First-principles data

| compound | symmetry | case | functional | remark | electron affinity [eV] |
|---|---|---|---|---|---|
| caesium triiodide | Pnma | (010) surface, 13.6 Å slab | PBE0@PBE | - | 3.31 |
| Li2TaNbO6 | R-3 | (11-20) surface, 10.4 Å film | PBEsol | doubtful: the cells may differ in a second way, such as a distortion that only some of them made, so their differences needn't come from the stated change | 3.61 |
| cubic diamond (carbon) | - | (111) surface, 8.2 Å thick hydrogen-passivated film | PBEsol | - | 0.82 |
| baddeleyite-type TaNO | - | (001) surface, 10.1 Å slab | LAK | - | 4.92 |